DFT results

Formula, Space group, Case, Theory, E_vac − E_VBM [eV]
MgCdSeTe, Cc, "(010) surface, 8.8 Å film", r2SCAN+D3(BJ)-ATM, 6.1
rhombohedral BaVF6, "R-3m, no. 166", "(11-20)-oriented surface, film thickness 3.7 Å", hybrid DFT (HSE06), 7.9
SiSSe, P21/c, "sheet, 1 layer", DFT (LDA), 6.2
monoclinic NbOBr2 (niobium oxide dibromide), "C2, no. 5", "free-standing 2D crystal, number of layers: 1", r2SCAN+D3(BJ), 6.0